Calculated properties

Task: estimate the r2SCAN meta-GGA result for TiSr₃Ge₂O₉ (space group No. 164) (600 K).
Answer: frequency at which the normalised accumulated lattice thermal conductivity reaches 50% 105 cm^-1 and frequency at which the normalised accumulated lattice thermal conductivity reaches 90% 349 cm^-1

Task: estimate the r2SCAN+rVV10 result for barium strontium telluride (Ba₃SrTe₄) (space group No. 65) (600 K).
Answer: frequency at which the normalised accumulated lattice thermal conductivity reaches 50% 44 cm^-1 and frequency at which the normalised accumulated lattice thermal conductivity reaches 90% 78 cm^-1

Task: estimate the r2SCAN meta-GGA result for RuSbO₄ (space group No. 109) (300 K).
Answer: frequency at which the normalised accumulated lattice thermal conductivity reaches 50% 97 cm^-1 and frequency at which the normalised accumulated lattice thermal conductivity reaches 90% 213 cm^-1

Q: What does r2SCAN meta-GGA give for neodymium dioxymonocyanamide (space group No. 164) (300 K)?
A: The frequency at which the normalised accumulated lattice thermal conductivity reaches 50% is 72 cm^-1 and the frequency at which the normalised accumulated lattice thermal conductivity reaches 90% is 157 cm^-1.